Computed values

The reaction O-H* + B(OMe)3 → O-B(OMe)2* + MeOH (first ligand exchange) on α-cristobalite SiO2(101) surface with 4.9 single silanol groups/nm² (computational cell spanning 1.63 nm^2) was studied in transition-state theory on HSE06-D3(BJ)//r2SCAN+rVV10 (remark: r2SCAN+rVV10 missed its lab check on barriers), where its log10(k/s⁻¹) from the adsorbed state at 100 °C equals -2.4, its log10(k/s⁻¹) from the adsorbed state at 200 °C equals 0.6, its log10(k/s⁻¹) from the adsorbed state at 300 °C equals 2.4 and its log10(k/s⁻¹) from the adsorbed state at 400 °C equals 3.8.
The reaction Br* + H* → HBr(g) (recombinative desorption) at facing atoms of two dimer rows (Ge-Br and Ge-H) on otherwise H-covered Ge(001)-2×1 (2.56 nm² cell) was studied in transition-state theory on HSE06-D3(BJ)//r2SCAN+rVV10 (remark: r2SCAN+rVV10 missed its lab check on barriers; a spin crossing wasn't calculated; the products lie above the transition state), where its log10(k/s⁻¹) at 300 °C equals -6.5, its log10(k/s⁻¹) at 400 °C equals -3.5 and its log10(k/s⁻¹) at 500 °C equals -1.3.
Within transition-state theory on HSE06-D3(BJ)//r2SCAN+rVV10, the reaction CH3* → CH2* + H* (decomposition of an adsorbed fragment; the group's H moves to a surface Si atom that is bonded to its site, and its C atom bonds to a surface Si atom that is bonded to its site) at neighbouring atoms of two dimers in one row (Si-CH3 and Si-H) on otherwise adsorbate-free Si(001)-(2×1) (computational cell spanning 2.36 nm^2) (remark: r2SCAN+rVV10 missed its lab check on barriers; a state with two lone dangling bonds may have a lower, spin-polarized form) is found to have a log10 of the barrier-crossing rate constant (k in s⁻¹) at 400 °C of -1.8, a log10 of the barrier-crossing rate constant (k in s⁻¹) at 600 °C of 1.6, a log10 of the barrier-crossing rate constant (k in s⁻¹) at 800 °C of 3.7 and a log10 of the barrier-crossing rate constant (k in s⁻¹) at 1000 °C of 5.1.
The reaction O-H* + SiH3Me → O-SiH2Me* + H2 (first ligand exchange) on hydroxylated α-Al2O3(0001), with 15.3 bridging OH per nm² (1.37 nm² cell) was studied in transition-state theory on r2SCAN+rVV10 (remark: this method missed its lab check on barriers; a higher saddle may lie on the way), where its log10(k/s⁻¹) from the adsorbed state at 300 °C equals 0.9 and its log10(k/s⁻¹) from the adsorbed state at 400 °C equals 2.4.